Simulation summary

antifluorite potassium telluride, Sr_K center by r2SCAN+rVV10 with HSE06 band edges → trap level E_t − E_v (+/0) 2.85 eV, donor ionization energy (+/0) 0.14 eV
SnPdPr (11-21) surface (P-62m, #189), top layer PdSn, then Pr and, on the other side, top layer 2 Pd, then 2 Pr by r²SCAN → surface energy averaged over both terminations 1.02 J/m^2, tensile surface stress averaged over both faces and all in-plane directions 1.4 N/m
Na3SbO3 (110) surface (I-43m, #217), top layer Na, then O and Sb, from the bulk band edges by r²SCAN → ionization energy 4.43 eV
Al8Cr4Tb (100) surface (I4/mmm, #139), top layer Al, then Al and 4 Cr and, on the other side, top layer TbAl4, then Al by r²SCAN → surface energy averaged over both terminations 1.50 J/m^2, tensile surface stress averaged over both faces and all in-plane directions 0.9 N/m
CdMgSe2 (P-4m2, #115), N_Se center, in the growth that favours it most by r2SCAN+rVV10 with HSE06 band edges → defect formation energy of the +3 charge state for E_F at the valence band edge 3.28 eV, defect formation energy of the +2 charge state for E_F at the valence band edge 3.08 eV, defect formation energy of the +1 charge state for E_F at the valence band edge 3.13 eV, defect formation energy of the 0 charge state for E_F at the valence band edge 3.21 eV, defect formation energy of the -1 charge state for E_F at the valence band edge 3.76 eV
Hf2InC MAX phase (P63/mmc), (10-10) surface, ending in In (out of Hf2In) over 2 Hf (out of Hf2In) and 2 C by r²SCAN → work function φ 3.89 eV
hafnon (hafnium orthosilicate), Nd_Hf center by r2SCAN with HSE06 band edges (remark: further charges may be stable; 4f levels left out) → acceptor ionization energy (0/-) 0.83 eV, trap depth E_c − E_t (0/-) 6.42 eV
α-quartz SiO2 (P3221), P on Si's site next to interstitial F by PBE0 (remark: P_Si–F_i(0) is lower with its parts further apart; F_i can rearrange into a lower defect) → binding energy of the complex for P_Si^+ + F_i^- -> (P_Si-F_i)^0 (isolated defects minus complex) 1.12 eV